DFT results

| compound | symmetry | functional | remark | enthalpy of formation [eV/atom] | expt. |
|---|---|---|---|---|---|
| K2PbHfO4 | P-3m1 | GGA-PBE | doubtful: it includes the strain energy of another functional's geometry | -1.55 | - |
| Nb₃TiO₈ | C2/m, monoclinic | LDA | doubtful: it includes the strain energy of another functional's geometry | -3.03 | - |
| Ba2TiTe4 | I4/mmm | MACE-MPA-0 (machine-learned potential) | - | -1.28 | - |
| Zn₂Sn₂GeO₈ | C2/m, monoclinic | TPSS | - | -1.61 | - |
| Ba₂AlTaO₆ | Fm3̄m, cubic | GGA-PBEsol | - | -3.16 | - |
| TaReSe₃Te | P3m1, trigonal | GGA-PBEsol | doubtful: it includes the strain energy of another functional's geometry | -0.34 | - |
| PbGeSe₄ | Cmmm, orthorhombic | r²SCAN | doubtful: it includes the strain energy of another functional's geometry | 0.07 | - |
| Ga4AsSb3 | R3m | GGA-PBEsol | - | -0.14 | - |
| BeBr₂ | P3₁21, trigonal | GGA-PBE | - | -1.05 | BeBr2 (Ibam): formation enthalpy = -356 kJ/mol (298 K) |
| SnGe₂Te₃ | P4/mmm, tetragonal | LAK | doubtful: it includes the strain energy of another functional's geometry | 0.07 | - |
| InGa₂P₂Sb | Imm2, orthorhombic | PET-OMat-S (machine-learned potential) | - | -0.22 | - |
| GaAlO₃ | R3̄c, rhombohedral | r²SCAN | doubtful: it includes the strain energy of another functional's geometry | -2.62 | - |
| ZrPd5 | F-43m | PET-OMat-S (machine-learned potential) | - | -0.41 | - |
| Rb₂PbSnIBr₅ | Pmmm, orthorhombic | PET-OMat-S (machine-learned potential) | - | -1.28 | - |
| ordered Hf₀.₇₅Zr₀.₂₅O₂ | P4̄m2, tetragonal | GGA-PBE | - | -3.42 | - |
| MgIn2SnO6 | P-6m2 | r²SCAN | doubtful: it includes the strain energy of another functional's geometry | -1.91 | - |
| ordered Si₀.₅Ge₀.₃Sn₀.₂ | R3m, rhombohedral | MACE-MPA-0 (machine-learned potential) | - | 0.08 | - |
| TbEu₂Os | Pnma, orthorhombic | PBE+U | - | 0.09 | - |
| Y₄S₅O | Cm, monoclinic | GGA-PBE | - | -2.29 | - |
| tetragonal FeTe | P4/nmm | LDA | - | 0.01 | - |
| TiWNb5Ru7 | Amm2 | r²SCAN | - | -0.25 | - |
| alpha-InI₃O₉ | - | LDA | doubtful: it relaxed to a cell whose proportions differ from the given one's by over 8% | -0.58 | - |
| ordered Hf₀.₅Zr₀.₂₅Ti₀.₂₅O₂ | Cmmm, orthorhombic | MACE-MPA-0 (machine-learned potential) | - | -3.50 | - |
| Ga₆P₅As | P3m1, trigonal | PET-OMat-S (machine-learned potential) | - | -0.40 | - |
| Pb₃HfNb₂O₉ | Cmmm, orthorhombic | BLYP | - | -2.33 | - |
| ordered W₀.₅Mo₀.₅Ge₀.₇₅Si₁.₂₅ | Pm, monoclinic | GGA-PBE | doubtful: it includes the strain energy of another functional's geometry | -0.21 | - |
| ordered Sc₀.₅Ga₀.₅N | R3̄m, rhombohedral | GGA-PBE | - | -0.97 | - |
| InBSbAs | R3m, rhombohedral | revPBE | - | 0.14 | - |
| AuSn₃ | Fm3̄m, cubic | PET-OMAD-S (machine-learned potential) | - | 0.03 | - |
| Mg₂TiSiO₆ | R3, rhombohedral | r²SCAN | - | -3.12 | - |
| Zn2SeTe | P3m1 | GGA-PBEsol | doubtful: it includes the strain energy of another functional's geometry | -0.50 | - |
| Ru₂Cu₃Al₃ | P6̄m2, hexagonal | GGA-PBE | - | -0.13 | - |